Simulation summary

Within ωB97X-D3(BJ), gaseous Ru(PMe3)⁺ (quartet, cation of: (trimethylphosphine)ruthenium) is found to have a ruthenium–phosphorus distance of 2.295 angstrom.

The substitutional Ru-P pair (both on Cu sites) in copper in Fm3̄m (supercell with 108 lattice sites) was studied in r2SCAN meta-GGA, where its pair separation r(Ru–P) for the most stable structure identified equals 2.33 angstrom.